compound & functional & excess of the RPA's formation energy over the functional's [eV per atom] \\
\hline
AlN & derived from r2SCAN and from the RPA on formation and cohesion (on PBEsol's orbitals) & 0.08 \\